First-principles data

| Crystal | Case | Method | Remark | Result |
|---|---|---|---|---|
| V_O + N near the interface of a-HfO<sub>2</sub> on a-In<sub>2</sub>O<sub>3</sub> | 1.3 Å into the a-In<sub>2</sub>O<sub>3</sub> from interface 1 | DFT-r2SCAN | one site in one model; one charge is only metastable; the glass itself may hold the carrier; includes a wider rearrangement of the stack; the same calculation in HSE06 missed its lab check | transition level above valence band of amorphous In2O3 (+2/+1) 1.23 eV; transition level above valence band of amorphous In2O3 (+1/0) 1.76 eV |
| α-cristobalite SiO2(101) with 4.9 NH2 per nm² | reaction N-H* + AlMe2(OiPr) → N-AlMe(OiPr)* + CH4 (first ligand exchange), 1.63 nm² cell | transition-state theory on ωB97M-V//r²SCAN+rVV10 | r2SCAN+rVV10 missed its lab check on barriers; the surface is metastable, as it has a lower form | log10 of the rate constant of crossing the barrier in s⁻¹ (from the adsorbed state, 100 °C) -6.5; log10 of the rate constant of crossing the barrier in s⁻¹ (from the adsorbed state, 200 °C) -2.6; log10 of the rate constant of crossing the barrier in s⁻¹ (from the adsorbed state, 300 °C) -0.1; log10 of the rate constant of crossing the barrier in s⁻¹ (from the adsorbed state, 400 °C) 1.7 |
| Si | Al on a lattice site next to B on a lattice site, most favourable atomic arrangement for each defect charge | DFT-HSE06 | the pair may not be bound | transition level above the valence band top at a hydrostatic volume change of -1.5% (-1/-2) 0.448 eV; transition level above the valence band top at a hydrostatic volume change of +1.5% (-1/-2) 0.468 eV; transition level above the valence band top at -2% biaxial strain in the (001) plane in the most favourable orientation (-1/-2) 0.380 eV; transition level above the valence band top at +2% biaxial strain in the (001) plane in the most favourable orientation (-1/-2) 0.331 eV; transition level above the valence band top at -1% strain under uniaxial stress along [110] in the most favourable orientation (-1/-2) 0.403 eV; transition level above the valence band top at +1% strain under uniaxial stress along [110] in the most favourable orientation (-1/-2) 0.437 eV |
| gaseous ZrCp(NMe2)3 | name: (cyclopentadienyl)tris(dimethylamido)zirconium | binary-encounter-Bethe (BEB) theory on Hartree-Fock orbitals with an ωB97M-V threshold | not checked against measurements; Hartree-Fock's electronic state may differ from DFT's | peak total electron-impact ionization cross section 38.4 Å²; electron energy at the peak of the ionization cross section 75 eV |